Q: What does ωB97M-V//ωB97X-D3(BJ) give for the dissociation of gaseous GaH(PH3)⁺ into Ga(PH3) and H⁺ (remark: not checked against measurements)?
A: The fragmentation energy at 0 K is 8.93 eV.

Task: estimate the ωB97M-V//ωB97X-D3(BJ) result for gaseous TaCl4(SMe) (name: tetrachloro(methanethiolato)tantalum).
Answer: S 3p character of the vertically ionized orbital 74 %, Cl 3p character of the vertically ionized orbital 11 %, Ta 5d character of the vertically ionized orbital 7 %, H 1s character of the vertically ionized orbital 4 % and root-mean-square (RMS) radius of the orbital from which the electron is removed in vertical ionization 1.8 angstrom

Q: What does r2SCAN + Boltzmann transport with a constant relaxation time give for rhombohedral SnAu5 (space group R32) (r²SCAN geometry) (remark: this method missed its lab check on Hall coefficients for a constant mean free path; the mean Hall coefficient's sign depends on the scattering that is assumed)?
A: The weak-field ordinary Hall coefficient at 295 K with the magnetic field along the a axis is -0.898 ×10⁻¹⁰ m³/C, the ordinary weak-field Hall coefficient at 295 K with the field along the c axis (negative for electron-like carriers) is 0.226 ×10⁻¹⁰ m³/C and the orientationally averaged weak-field ordinary Hall coefficient at 295 K is -0.523 ×10⁻¹⁰ m³/C.

Task: estimate the r2SCAN+rVV10//rev-vdW-DF2 result for the (001) surface of NbAl3 (space group I4/mmm) (outer planes as cut: AlNb/Al2/AlNb/Al2 at depths of 0.0/2.2/4.3/6.5 Å, axes: 3.8 × 3.8 × 8.6 Å) (remark: not checked against measurements).
Answer: electron work function 4.55 eV